Simulation summary

compound	space group	method	remark	net magnetic moment [μB/atom]
NbTa₂B₄	Immm, no. 71	r²SCAN	-	0.00
LTT NiNd₂O₄	-	r²SCAN	4f moments left out	0.00